First-principles data

[optB88-vdW//rev-vdW-DF2] the reaction SiH3N(CH3)2* → SiH2N(CH3)2* + H* on Si-terminated Mo3Si(110) precovered with 14.8 F per nm², 1.35 nm² cell (remark: the same calculation in rev-vdW-DF2 missed its lab check on clean surfaces' barriers; the surface itself rearranges; counts from the reactant's rearranged layer; the top may be too high, as its layer is in a higher form than the reactant's; may include a further rebuilding of the surface; any barrier to entering the layer is left out; the saddle is mainly another motion than the bond's breaking): transition-state level on the energy profile, with the gas-phase reactant as zero = 0.24 eV
[r2SCAN+rVV10//rev-vdW-DF2] Co(CH2CHCH2)(CO)3* → Co(CH2CHCH2)(CO)2* + CO* on Co/Si-terminated CoSi2(110) (remark: the same calculation in rev-vdW-DF2 missed its lab check; DFT didn't follow the whole path): transition-state level on the energy profile, with the gas-phase reactant as zero = -0.53 eV
[RPBE//rev-vdW-DF2] surface reaction RuOF4_ads → RuOF3_ads + F_ads on Ru(0001) with 7.9 × 10¹⁴ cm⁻² of preadsorbed NH, lateral cell area: 1.02 nm² (remark: the barrier may be too high, as the path starts above the reactants' lowest state; the layer rearranges into a higher form than its reference, and a lower one may exist): transition-state level on the energy profile, with the gas-phase reactant as zero = -1.51 eV, coverage-induced shift of the transition-state energy from its clean-surface value, both relative to the gas phase = 1.33 eV
[rev-vdW-DF2] TiSi2(111) surface reaction SiH2Cl2* → SiH2Cl* + Cl* (C54 structure, Si-terminated slab, 5.9 at./nm² of preadsorbed I), lateral cell area: 1.36 nm² (remark: this method missed its lab check on clean surfaces' barriers; the layer has a lower arrangement that the search missed; the surface itself rearranges; counts from the reactant's rearranged layer; the saddle is mainly another motion than the bond's breaking): transition-state level on the energy profile, with the gas-phase reactant as zero = 0.86 eV
[optB88-vdW//rev-vdW-DF2] cleavage of HI* to H* + I* on Mo(110) with a preadsorbed Br adlayer of areal density 6.2 nm⁻², lateral cell area: 1.12 nm² (remark: the same calculation in rev-vdW-DF2 missed its lab check on clean surfaces' barriers; any barrier to entering the layer is left out; the saddle is mainly another motion than the bond's breaking): transition-state level on the energy profile, with the gas-phase reactant as zero = -0.53 eV
[optB88-vdW//rev-vdW-DF2] reaction Ti(N(CH3)2)2Cl2* → Ti(N(CH3)2)2Cl* + Cl* on Al-terminated γ-TiAl(110) precovered with 5.8 C2H5 per nm², lateral cell area: 1.37 nm² (remark: the same calculation in rev-vdW-DF2 missed its lab check on clean surfaces' barriers; the barrier may be too high, as the path starts above the reactants' lowest state; the surface itself rearranges; the program warned about an electronic state; the layer rearranges into a higher form than its reference, and a lower one may exist; may include a further rebuilding of the surface): transition-state level on the energy profile, with the gas-phase reactant as zero = 0.45 eV
[optB88-vdW//rev-vdW-DF2] reaction Rh(acac)(cod)* → Rh(cyclo[CCH2CH2CHCHCH2CH2CH])(acac)* + H* on Rh(211) precovered with 11.2 B per nm², 1.78 nm² cell, acac: acetylacetonate, cod: 1,5-cyclooctadiene (remark: the same calculation in rev-vdW-DF2 missed its lab check on clean surfaces' barriers): transition-state level on the energy profile, with the gas-phase reactant as zero = -2.36 eV
[RPBE//rev-vdW-DF2] elementary step Si3H8(ads) → SiH3SiH2SiH2(ads) + H(ads) on CH2CHCH2-precovered (2.9 nm⁻²) δ-Ni2Si(100) with Ni termination, indexed in the b < a < c setting, lateral cell area: 1.05 nm² (remark: the layer rearranges into a higher form than its reference, and a lower one may exist): transition-state level on the energy profile, with the gas-phase reactant as zero = 0.07 eV, coverage-induced shift of the transition-state energy from its clean-surface value, both relative to the gas phase = 2.26 eV
[optB88-vdW//rev-vdW-DF2] reaction Cu(P(CH3)3)(acac)* → Cu(CH3C(O)CHC(CH2)O)(P(CH3)3)* + H* on Al-terminated θ-CuAl2(001) precovered with 5.5 C2H5 per nm², 1.83 nm² cell, acac: acetylacetonate (remark: the same calculation in rev-vdW-DF2 missed its lab check on clean surfaces' barriers; the surface itself rearranges; the layer rearranges into a higher form than its reference, and a lower one may exist): transition-state level on the energy profile, with the gas-phase reactant as zero = 0.51 eV
[optB88-vdW//rev-vdW-DF2] Ta(CH3)3Cl2* → Ta(CH3)3Cl* + Cl* over Si-terminated TaSi2(10-12) in the presence of 6.5 CH3 per nm², lateral cell area: 1.53 nm² (remark: the same calculation in rev-vdW-DF2 missed its lab check on clean surfaces' barriers; the saddle has no imaginary mode on a rigid slab; the surface itself rearranges; the layer rearranges into a higher form than its reference, and a lower one may exist): transition-state level on the energy profile, with the gas-phase reactant as zero = 1.31 eV
[RPBE//rev-vdW-DF2] reaction SiH2I2* → SiH2I* + I* on Si-terminated IrSi(011) (axes b < a < c) precovered with 2.5 CH2CHCH2 per nm², lateral cell area: 1.57 nm² (remark: any barrier to entering the layer is left out; the saddle is mainly another motion than the bond's breaking): transition-state level on the energy profile, with the gas-phase reactant as zero = 2.03 eV
[optB88-vdW//rev-vdW-DF2] reaction Ir(EtCp)(chd)* → Ir(chd)* + (EtCp)* on Ir(211) precovered with 7.7 NH per nm², 1.82 nm² cell, chd: 1,3-cyclohexadiene (remark: the same calculation in rev-vdW-DF2 missed its lab check on clean surfaces' barriers): transition-state level on the energy profile, with the gas-phase reactant as zero = -1.41 eV
[rev-vdW-DF2] the reaction SiH3CH3* → CH3* + SiH3* on Si-terminated tetragonal MoSi2(112) precovered with 9.7 CO per nm², 1.24 nm² cell (remark: this method missed its lab check on clean surfaces' barriers; the layer has a lower arrangement that the search missed; the barrier may be too high, as the path starts above the reactants' lowest state; the surface itself rearranges; counts from the reactant's rearranged layer; the top may be too high, as its layer is in a higher form than the reactant's; may include a further rebuilding of the surface; only an estimate, as no saddle converged): transition-state level on the energy profile, with the gas-phase reactant as zero = 2.17 eV
[optB88-vdW//rev-vdW-DF2] SiH3CH3* → CH3* + SiH3* on tetragonal WSi2(112) (Si-terminated) with 6.4 Br/nm² preadsorbed, lateral cell area: 1.24 nm² (remark: the same calculation in rev-vdW-DF2 missed its lab check on clean surfaces' barriers; the layer has a lower arrangement that the search missed; the surface itself rearranges; the layer rearranges into a higher form than its reference, and a lower one may exist; only an estimate, as no saddle converged): transition-state level on the energy profile, with the gas-phase reactant as zero = 1.97 eV, coverage-induced shift of the transition-state energy from its clean-surface value, both relative to the gas phase = 1.02 eV
[r2SCAN+rVV10//rev-vdW-DF2] reaction Ni(iPr-amd)2* → Ni(iPr-amd)* + iPr-amd* on Ni/Si-terminated NiSi(111) precovered with 1.3 N(CH3)2 per nm², 1.54 nm² cell, iPr-amd: N,N'-diisopropylacetamidinate (remark: the same calculation in rev-vdW-DF2 missed its lab check on clean surfaces' barriers; the surface itself rearranges; the layer rearranges into a higher form than its reference, and a lower one may exist; DFT didn't follow the whole path): transition-state level on the energy profile, with the gas-phase reactant as zero = -2.53 eV
[rev-vdW-DF2] Cl loss from adsorbed AlCl3 to give AlCl2* and Cl* on the Al/Ir termination of IrAl(110) after preadsorption of 9.8 F atoms nm⁻², lateral cell area: 1.02 nm² (remark: this method missed its lab check on clean surfaces' barriers; the layer has a lower arrangement that the search missed; the surface itself rearranges; counts from the reactant's rearranged layer; the search may have missed a lower arrangement of the layer; may include a further rebuilding of the surface; any barrier to entering the layer is left out): transition-state level on the energy profile, with the gas-phase reactant as zero = -2.23 eV
[RPBE//rev-vdW-DF2] reaction Al(CH3)2(Cp)* → Al(CH3)(Cp)* + CH3* on Al-terminated NiAl(100): transition-state level on the energy profile, with the gas-phase reactant as zero = -0.64 eV
[r2SCAN+rVV10//rev-vdW-DF2] reaction Ru(acac)2(CO)2* → Ru(CH3C(O)CC(CH3)O)(acac)(CO)2* + H* on Al-terminated RuAl(100) precovered with 1.9 CH3CH(CH2)CH3 per nm², 1.61 nm² cell, acac: acetylacetonate (remark: the same calculation in rev-vdW-DF2 missed its lab check on clean surfaces' barriers; any barrier to entering the layer is left out): transition-state level on the energy profile, with the gas-phase reactant as zero = -3.21 eV
[rev-vdW-DF2] the reaction ScBr3* → ScBr2* + Br* on Al/Sc-terminated Al3Sc(111) precovered with 16.4 Al per nm², 1.16 nm² cell (remark: this method missed its lab check on clean surfaces' barriers; the barrier may be too high, as the path starts above the reactants' lowest state): transition-state level on the energy profile, with the gas-phase reactant as zero = -1.89 eV, coverage-induced shift of the transition-state energy from its clean-surface value, both relative to the gas phase = 0.53 eV